Computed values

sapphire (Al2O3), Ge dopant on an Al site (Ge_Al), under the most favorable growth conditions for the defect; r²SCAN with HSE06 band edges; formation energy E_f of the defect with charge +1 for a Fermi level at the top of the valence band -2.99 eV; formation energy E_f of the defect with charge 0 for a Fermi level at the top of the valence band 2.89 eV; formation energy E_f of the defect with charge -1 for a Fermi level at the top of the valence band 8.30 eV; formation energy E_f of the defect with charge -2 for a Fermi level at the top of the valence band 16.24 eV; formation energy E_f of the defect with charge -3 for a Fermi level at the top of the valence band 24.25 eV
HoHg3 (P63/mmc), (10-10) surface, ending in 2 Hg over HoHg; r2SCAN meta-GGA; outward relaxation of surface Hg atoms relative to the slab center -0.02 Å
cubic Y2O3, Si-Zr pair (Si_Y–Zr_Y); r2SCAN meta-GGA; binding energy of the complex (energy cost of separating the pair) for Si_Y^+2 + Zr_Y^+1 -> (Si_Y-Zr_Y)^+3 -0.25 eV; binding energy of the complex (energy cost of separating the pair) for Si_Y^+1 + Zr_Y^+1 -> (Si_Y-Zr_Y)^+2 -0.07 eV; binding energy of the complex (energy cost of separating the pair) for Si_Y^-1 + Zr_Y^+1 -> (Si_Y-Zr_Y)^0 0.57 eV; binding energy of the complex (energy cost of separating the pair) for Si_Y^-1 + Zr_Y^0 -> (Si_Y-Zr_Y)^-1 0.59 eV; binding energy of the complex (energy cost of separating the pair) for Si_Y^-1 + Zr_Y^-1 -> (Si_Y-Zr_Y)^-2 0.48 eV
SrCa3Ge2 (Pmc21), N on Ge's site, site 2b at 0.5 0.15 0.28; r²SCAN with HSE06 band edges; no. of unpaired electrons for defect charge +1 0.00; no. of unpaired electrons for defect charge 0 1
low quartz (SiO2), C-K pair (C_Si–K_i); HSE06 hybrid DFT; net spin moment at charge +2 1 μB; net spin moment at charge +1 0 μB; net spin moment at charge 0 1 μB
BaWTeO5F2 (P2_1/c, No. 14), Sb dopant on a Te site (Sb_Te); r²SCAN with HSE06 band edges; ε(-1/+1) − Ev 2.16 eV; Ec − ε(-1/+1) 2.38 eV
h-BN (P6_3/mmc, No. 194), Mg-Mg pair (Mg_B–Mg_B); PBE0 (remark: Mg_B–Mg_B can rearrange into a lower defect); ε(-2/0) − Ev 3.37 eV
monoclinic ZrO2 (P21/c), Al on Zr's site next to interstitial H; HSE06 hybrid DFT; ε(0/+1) − Ev 0.52 eV; Ec − ε(0/+1) 4.68 eV; ε(-2/0) − Ev 4.35 eV; Ec − ε(-2/0) 0.86 eV